First-principles data

[GGA-PBE] SiO2 (P6322), neutral Si vacancy, 36-atom cell: average displacement of first-nearest-neighbor atoms away from the defect site = -0.001 Å, displacement d_max of the most displaced host atom = 0.214 Å
[GGA-PBEsol] Ga3P2N (Cmc21, No. 36): heat of formation = -0.39 eV/atom
[rev-vdW-DF2] SnTiS4 (P2/m, No. 10), isolated sheet, 2-layer-thick film: energy of cleavage = 0.42 J/m^2
[r²SCAN] Nb4WCN4 (P3m1), neutral Nb vacancy (site 2 of 4), 40-atom cell: average displacement of first-nearest-neighbor atoms away from the defect site = 0.081 Å, displacement d_max of the most displaced host atom = 0.237 Å
[HSE] copper tungsten sulfide (Cu2WS4) (P-42m, No. 111), isolated sheet, 4-layer-thick film: conduction band minimum below the vacuum level = 4.18 eV
[GGA-PBE] AlAg (P-6m2, No. 187), silver-site palladium, doped with 5.56% palladium: N(E) within ~0.4 eV of E_F = 0.270 states/eV per atom
[r2SCAN+rVV10] niobium phosphide (NbP) (I41md, No. 109), (110) surface, 8.2 Å thick film: conduction band minimum below the vacuum level = 3.95 eV
[DFT-LDA] OsO3 (Pm-3m), Cl substituting for O, 1 in 24 (remark: doubtful: it includes the strain energy of another functional's geometry): substitution energy E_sub = 1.99 eV
[PBE+D3(BJ)] MoW2NbSe8 (P3m1, No. 156), tungsten-site antimony (site 2 of 2), substituted fraction x = 1/8: substitution energy E_sub = 4.28 eV
[MACE-MPA-0 (machine-learned potential)] AgSe3 (Im-3m, No. 229): average volume per atom = 21.8 Å3/atom
[GGA-PBEsol] Mg4SnSiO8 (F-43m): ρ_calc = 4.236 g cm⁻³, mean nearest-neighbour (NN) spacing = 1.873 Å, lattice constant a = 8.356 Å, average distance from Sn to its 4 nearest neighbors = 1.942 Å, average distance from Si to its 4 nearest neighbors = 1.698 Å
[GGA-PBE] Ti2CN (P4/mmm, No. 123): N(E) within ~0.4 eV of E_F = 0.304 states/eV per atom
[DFT-LDA] beta-dichromium nitride (P-31m, No. 162), nitrogen-site oxygen (site 1 of 2), substituted fraction x = 1/9 (remark: doubtful: it includes the strain energy of another functional's geometry): substitution energy E_sub = -0.01 eV
[GGA-PBEsol] NiCo3GeSi3 (Amm2, No. 38): net magnetic moment μ = 0.14 μ_B/atom
[PET-MAD-S 1.6+D3(BJ) (machine-learned potential)] HfGeSi4N8 (Pm, No. 6): maximum zone-centre phonon frequency ω_max of the modelled cell = 1093 1/cm
[MACE-MPA-0 (machine-learned potential)] Li2TaNbO6 (R3): Voigt–Reuss–Hill shear modulus = 68.49 GPa, isotropic Young's modulus in the Voigt–Reuss–Hill (VRH) scheme = 169.2 GPa, E_mix (ref. LiTaO3 and LiNbO3, both R3c) = -5.429 meV per atom, ν (Hill average) = 0.235, v_L (polycrystal) = 5.836 km/s, transverse acoustic velocity v_T in polycrystalline form = 3.435 km/s